First-principles data

formula; symmetry; case; method; remark; result
SrAuSbSe3; #11; Na at the Sr position (Na(Sr)), 1-in-4 replacement; r2SCAN+SOC; -; density of states N(E) averaged over approximately EF ± 0.4 eV 0.140 states/eV per atom
titanium digermanide; #180; -; HSE; -; density of states N(E) averaged over approximately EF ± 0.4 eV 0.339 states/eV per atom
Ba2IrPt3Ge4; P-4m2; Cs substituting for Ba, 1 in 8; HSE12s; doubtful: the cells may differ in a second way, such as a distortion that only some of them made, so their differences needn't come from the stated change; density of states N(E) averaged over approximately EF ± 0.4 eV 0.422 states/eV per atom
calcium tin phosphide Ca4SnP; #123; In at the Sn position (In(Sn)), 1-in-4 replacement; r²SCAN; -; density of states N(E) averaged over approximately EF ± 0.4 eV 0.349 states/eV per atom
Sr8AsP5; #82; neutral Sr-site vacancy (V(Sr)) (site 2 of 2), cell size N_atoms = 28; HSE; -; density of states N(E) averaged over approximately EF ± 0.4 eV 0.732 states/eV per atom
rocksalt lanthanum monotelluride; -; -; DFT-LDA; -; density of states N(E) averaged over approximately EF ± 0.4 eV 0.736 states/eV per atom
Mg-Zr-Al compound MgZr6Al; #123; -; HSE; -; density of states N(E) averaged over approximately EF ± 0.4 eV 0.719 states/eV per atom
calcium platinum boride CaPt3B; #187; neutral O interstitial defect (O(i)), cell size N_atoms = 30; GGA-PBEsol; -; density of states N(E) averaged over approximately EF ± 0.4 eV 0.281 states/eV per atom
HfMoS2Te2; #187; -; DFT-LDA; -; density of states N(E) averaged over approximately EF ± 0.4 eV 0.513 states/eV per atom
Zr5NO2; C2/c; -; GGA-PBEsol; -; "density of states N(E) averaged over approximately EF ± 0.4 eV 0.501 states/eV per atom; VRH shear modulus G 109.8 GPa; Young's modulus E in the Hill approximation 275.3 GPa; polycrystalline Poisson's ratio ν (Hill average) 0.254; speed of sound (longitudinal, polycrystalline) 6.841 km/s; polycrystalline transverse sound velocity 3.927 km/s"
YScPd; P31m; Ta substituting for Sc, 1 in 9; HSE; -; density of states N(E) averaged over approximately EF ± 0.4 eV 0.747 states/eV per atom
hafnium manganese germanide Hf2Mn3Ge; #194; -; SOGGA; -; "density of states N(E) averaged over approximately EF ± 0.4 eV 1.070 states/eV per atom; spin polarization near EF 30.13 %; maximum site-projected spin moment 0.451 μB"